Calculated properties

Q: What does PW6B95-D3(BJ)//ωB97X-D3(BJ) give for the product complex of the gas-phase reaction Hf(CH3O)3Cp + C6H5OH → Hf(OC6H5)(CH3O)2Cp + CH3OH (singlet; second reactant: a molecular model of a phenolic hydroxyl; surface modeled: an oxidised carbon mask, or a resist) (remark: not checked against measurements)?
A: The ΔH(298 K) relative to separated reactants is -50.3 kJ/mol.

Task: estimate the PW6B95-D3(BJ)//ωB97X-D3(BJ) result for the pre-reaction complex of the gas-phase ligand exchange WOF4 + AlH3 → WH(O)F3 + AlH2F (spin multiplicity 1) (remark: not checked against measurements).
Answer: ΔH(298 K) relative to separated reactants -92.8 kJ/mol

Q: What does r²SCAN-D4//ωB97X-D3(BJ) give for the reactant complex of the gas-phase reaction C6H5NH2 + Si(O)(OSiH3)2 → Si(OH)(OSiH3)2(NHC6H5) (singlet; second reactant: a molecular model of a silanone, which is an Si=O; surface modeled: silica) (remark: not checked against measurements)?
A: The ΔH(298 K) relative to separated reactants is -131.2 kJ/mol.

Q: What does ωB97M-V//ωB97X-D3(BJ) give for the post-reaction complex of the ligand exchange TiF4 + Si2H6 → TiHF3 + SiH3SiH2F in the gas phase (spin multiplicity 1) (remark: not checked against measurements)?
A: The ΔH(298 K) relative to separated reactants is 47.9 kJ/mol.

Task: estimate the PBE0-D3(BJ)//ωB97X-D3(BJ) result for the pre-reaction complex of the gas-phase oxidative addition W(CO)5 + HI → WHI(CO)5 (spin multiplicity 1) (remark: not checked against measurements).
Answer: ΔH(298 K) relative to separated reactants -83.5 kJ/mol

Q: What does PBE0-D3(BJ)//ωB97X-D3(BJ) give for the product complex of the gas-phase oxygen transfer Ir(MeCp) + N2O → IrO(MeCp) + N2 (triplet) (remark: not checked against measurements; strong spin-orbit coupling is left out)?
A: The ΔH(298 K) relative to separated reactants is -346.1 kJ/mol.

Task: estimate the PBE0-D3(BJ)//ωB97X-D3(BJ) result for the NbCl5···CH3 pre-reaction complex for gas-phase abstraction leading to NbCl4 + CH3Cl (spin doublet) (remark: not checked against measurements).
Answer: ΔH(298 K) relative to separated reactants -21.7 kJ/mol

Q: What does PBE0-D3(BJ)//ωB97X-D3(BJ) give for the reactant complex of the gas-phase ligand exchange RuCl2(CO)3 + BH3 → RuHCl(CO)3 + BH2Cl (singlet) (remark: not checked against measurements)?
A: The ΔH(298 K) relative to separated reactants is -52.8 kJ/mol.

Q: What does r²SCAN-D4//ωB97X-D3(BJ) give for the product complex of the gas-phase ligand exchange AlCl3 + Al(N(CH3)2)3 → Al(N(CH3)2)Cl2 + Al(N(CH3)2)2Cl (spin multiplicity 1) (remark: not checked against measurements)?
A: The ΔH(298 K) relative to separated reactants is -290.1 kJ/mol.

Q: What does PW6B95-D3(BJ)//ωB97X-D3(BJ) give for the product complex of the gas-phase ligand exchange TiBr4 + AlCl3 → TiBr3Cl + AlBrCl2 (singlet) (remark: not checked against measurements)?
A: The ΔH(298 K) relative to separated reactants is -59.0 kJ/mol.

Task: estimate the ωB97M-V//ωB97X-D3(BJ) result for the MoOF4···CH3 pre-reaction complex for gas-phase abstraction leading to MoOF3 + CH3F (spin doublet) (remark: not checked against measurements).
Answer: ΔH(298 K) relative to separated reactants -21.2 kJ/mol

Q: What does PBE0-D3(BJ)//ωB97X-D3(BJ) give for the product complex of the gas-phase reaction Si(CH3)3(NHSi(CH3)3) + SiF(OH)(OSiH3)2 → Si(CH3)3(OSiF(OSiH3)2) + Si(CH3)3(NH2) (singlet; second reactant: a molecular model of a silanol beside a fluoride; surface modeled: silica) (remark: not checked against measurements)?
A: The ΔH(298 K) relative to separated reactants is -88.6 kJ/mol.

Q: What does PBE0-D3(BJ)//ωB97X-D3(BJ) give for the post-reaction complex of the ligand exchange MoO2Br2 + SiH(CH3)3 → MoH(O)2Br + SiBr(CH3)3 in the gas phase (spin multiplicity 1) (remark: not checked against measurements)?
A: The ΔH(298 K) relative to separated reactants is -1.7 kJ/mol.

Task: estimate the r²SCAN-D4//ωB97X-D3(BJ) result for the product complex for Al(CH3)3 + SiCl(OSiH3)3 → Al(CH3)2Cl + Si(CH3)(OSiH3)3 in the gas phase (singlet; second reactant: a molecular model of a chloride; surface modeled: silica) (remark: not checked against measurements).
Answer: ΔH(298 K) relative to separated reactants -159.5 kJ/mol

Q: What does PBE0-D3(BJ)//ωB97X-D3(BJ) give for the product complex of the gas-phase ligand exchange Ru(C2H5)Cp(CO)2 + AlH(CH3)2 → RuHCp(CO)2 + Al(C2H5)(CH3)2 (singlet) (remark: not checked against measurements)?
A: The ΔH(298 K) relative to separated reactants is -109.6 kJ/mol.

Task: estimate the ωB97M-V//ωB97X-D3(BJ) result for the reactant-complex minimum on the gas-phase potential energy surface for Al(CH3)3 + B(OH)(OSiH3)2 → Al(OB(OSiH3)2)(CH3)2 + CH4 (singlet; second reactant: a molecular model of boron's hydroxyl; surface modeled: silica) (remark: not checked against measurements).
Answer: ΔH(298 K) relative to separated reactants -64.7 kJ/mol

Q: What does r²SCAN-D4//ωB97X-D3(BJ) give for the reactant complex (RC) of the silylation InCl3(g) + SiH2Cl2(g) → In(SiHCl2)Cl2(g) + HCl(g) (spin multiplicity 1) (remark: not checked against measurements)?
A: The ΔH(298 K) relative to separated reactants is -35.6 kJ/mol.

Task: estimate the r²SCAN-D4//ωB97X-D3(BJ) result for the encounter complex of NbF5 and (CH3)2NNH2 in the gas-phase protolysis yielding Nb(CH3N(CH3)NH)F4 and HF (spin multiplicity 1) (remark: not checked against measurements).
Answer: ΔH(298 K) relative to separated reactants -125.1 kJ/mol

Task: estimate the PBE0-D3(BJ)//ωB97X-D3(BJ) result for an intermediate of the gas-phase oxidative addition RhH(CO)3 + H2 → RhH3(CO)3 (singlet, with both the old and the new bonds) (remark: not checked against measurements).
Answer: ΔH(298 K) relative to separated reactants -4.3 kJ/mol

Q: What does PW6B95-D3(BJ)//ωB97X-D3(BJ) give for the reactant complex of the gas-phase ligand exchange MoH2Cp2 + Al(C2H5)3 → MoH(C2H5)Cp2 + AlH(C2H5)2 (spin multiplicity 1) (remark: not checked against measurements)?
A: The ΔH(298 K) relative to separated reactants is -88.6 kJ/mol.

Task: estimate the PBE0-D3(BJ)//ωB97X-D3(BJ) result for the reactant-complex minimum on the gas-phase potential energy surface for WCl5 + B(OH)(OSiH3)2 → W(OB(OSiH3)2)Cl4 + HCl (doublet; second reactant: a molecular model of boron's hydroxyl; surface modeled: silica) (remark: not checked against measurements; strong spin-orbit coupling is left out).
Answer: ΔH(298 K) relative to separated reactants -54.4 kJ/mol

Task: estimate the ωB97M-V//ωB97X-D3(BJ) (ωB97X-V for some structures) result for the reactant complex of the gas-phase oxidative addition Ru(PhEt) + CH3CH2I → Ru(C2H5)(PhEt)I (triplet; PhEt: ethylbenzene) (remark: not checked against measurements).
Answer: ΔH(298 K) relative to separated reactants -88.1 kJ/mol

Q: What does ωB97M-V//ωB97X-D3(BJ) give for the product complex of the gas-phase protolysis IrCp(CO)2 + CH3OH → Ir(CH3O)(CO)2 + CpH (spin multiplicity 1) (remark: not checked against measurements)?
A: The ΔH(298 K) relative to separated reactants is 61.9 kJ/mol.

Q: What does ωB97M-V//ωB97X-D3(BJ) give for the reactant complex (RC) for HfCl4 + SiH(NH2)3 → HfHCl3 + SiCl(NH2)3 in the gas phase (singlet; second reactant: a molecular model of a hydride on nitride; surface modeled: silicon nitride) (remark: not checked against measurements)?
A: The ΔH(298 K) relative to separated reactants is -153.1 kJ/mol.

Task: estimate the PBE0-D3(BJ)//ωB97X-D3(BJ) result for the reactant complex of the gas-phase protolysis SiH2Cl2 + HN(CH3)2 → SiHCl2N(CH3)2 + H2 (singlet) (remark: not checked against measurements).
Answer: ΔH(298 K) relative to separated reactants -39.2 kJ/mol

Q: What does PBE0-D3(BJ)//ωB97X-D3(BJ) give for the pre-reaction complex of the gas-phase oxidative addition Pt(CH3)2 + CH3OH → PtH(CH3O)(CH3)2 (spin multiplicity 1) (remark: not checked against measurements)?
A: The ΔH(298 K) relative to separated reactants is -55.2 kJ/mol.

Q: What does ωB97M-V//ωB97X-D3(BJ) give for the product complex of the gas-phase ligand exchange Ta((CH3)3CN)(N(CH3)2)3 + Si2H6 → TaH((CH3)3CN)(N(CH3)2)2 + CH3N(CH3)SiH2SiH3 (spin multiplicity 1) (remark: not checked against measurements)?
A: The ΔH(298 K) relative to separated reactants is -7.7 kJ/mol.

Task: estimate the ωB97M-V//ωB97X-D3(BJ) result for the product complex for the gas-phase silylation reaction Al(CH3)2Cl + SiH4 → Al(SiH3)(CH3)2 + HCl (spin multiplicity 1) (remark: not checked against measurements).
Answer: ΔH(298 K) relative to separated reactants 150.3 kJ/mol

Q: What does PBE0-D3(BJ)//ωB97X-D3(BJ) give for an intermediate of the gas-phase ligand exchange ScCl3 + AlH3 → ScHCl2 + AlH2Cl (singlet, with both the old and the new bonds) (remark: not checked against measurements)?
A: The ΔH(298 K) relative to separated reactants is -151.2 kJ/mol.

Task: estimate the ωB97M-V//ωB97X-D3(BJ) result for an intermediate of the gas-phase silylation Ir(acac)(CO)2 + SiH2Cl2 → Ir(SiHCl2)(CO)2 + Hacac (singlet, whose only reacting bonds are the old Ir-O and the new Ir-Si; Hacac: acetylacetone (enol), acac: acetylacetonate) (remark: not checked against measurements).
Answer: ΔH(298 K) relative to separated reactants -62.1 kJ/mol

Task: estimate the ωB97M-V//ωB97X-D3(BJ) result for the HfF4···SiH3 pre-reaction complex for gas-phase abstraction leading to HfF3 + SiH3F (spin doublet) (remark: not checked against measurements; strong spin-orbit coupling is left out).
Answer: ΔH(298 K) relative to separated reactants -10.4 kJ/mol

Task: estimate the ωB97M-V//ωB97X-D3(BJ) result for the reactant complex of the gas-phase silylation Cu(Me-amd) + SiH4 → Cu(SiH3) + HMe-amd (singlet; HMe-amd: N,N'-dimethylacetamidine, Me-amd: N,N'-dimethylacetamidinate) (remark: not checked against measurements).
Answer: ΔH(298 K) relative to separated reactants -86.6 kJ/mol